[transition-state theory on optB88-vdW//r²SCAN+rVV10 (no better than guessing on published processes)] bare Mo(110) vs. hydroxylated m-ZrO2(-111), σ(μ-OH) = 4.5 nm⁻², initial uptake of MoCl5 after the inhibitor 3-hexyne (100 Pa; a full layer wherever it stays), 10 Pa precursor partial pressure (remark: r2SCAN+rVV10 missed its lab check on sticking probabilities; first steps on ideal surfaces, not a film's selectivity; the limits are for a further step that takes 1 s or no time; this approach missed its lab check on selectivity; uptake on Mo(110) is rough; uptake on ZrO2 is rough): lower estimate of log10 of the relative uptake rate, Mo(110) vs. ZrO2, at T = 400 °C = -4.6, lower estimate of log10 of the relative uptake rate, Mo(110) vs. ZrO2, at T = 550 °C = -7.0, upper limit of the log10 uptake-rate ratio Mo(110)/ZrO2 at 400 °C = -0.1, upper limit of the log10 uptake-rate ratio Mo(110)/ZrO2 at 550 °C = -0.4